First-principles data

With LC-ωPBE, we obtain for InGaPBi (space group Cc) a volume per atom of 26.4 A^3/atom. Calculations on BeZnS2 (space group P-4m2, No. 115) (+1.5% uniaxial strain along [001]) with optB88-vdW yield a strain energy Es of 0.987 meV/atom and a longitudinal stress in uniaxial tension (+) or compression (−) of 1.312 GPa. With MACE-MPA-0 (machine-learned potential), we obtain for SiGe3 (space group R3m) (-1.5% biaxial strain in the (0001) plane) a strain energy Es of 5.498 meV/atom and a mean in-plane stress σ∥ (positive = tensile) of -2.682 GPa. Calculations on Ruddlesden-Popper strontium orthotitanate (+4.5% shear strain between [100] and [001]) with HISS yield a calculated minimum vertical band gap of 4.364 eV. Calculations on ordered Ba0.25Ca0.75Te (space group P4/mmm, No. 123) with SevenNet-l3i5+D3(BJ) (machine-learned potential) yield a volume per atom of 34.6 A^3/atom. Calculations on TiTa2W (space group P4/mmm, No. 123) with HSE06 yield a calculated band gap of 0.00 eV. Calculations on AlInTeS5 (space group P1) (on the lattice of InGaTeS5) with r²SCAN yield a calculated band gap of 2.21 eV. Calculations on ordered KLaS0.5Se1.5 (space group P3m1, No. 156) with HSE06 (remark: doubtful) yield a hole eff. mass (directional harmonic avg.) of 0.744 m₀. Calculations on In5N2P2As (space group R3m, No. 160) (+0.8% biaxial strain in the (0001) plane) with r²SCAN yield a lowest ω_opt(Γ) (< 0 if imaginary) of 34.46 cm⁻¹. Calculations on InBAl6N8 (space group P3m1, No. 156) with GGA-PBEsol yield a bulk modulus B of 197 GPa. Calculations on CoPt2NiSi2 (space group R3m, No. 160) (+0.75% biaxial strain in the (0001) plane) with r²SCAN yield a lowest ω_opt(Γ) (< 0 if imaginary) of 101.0 cm⁻¹. With GGA-PBEsol, we obtain for CePdSb (space group P63/mmc, No. 194) a bulk modulus B of 85 GPa.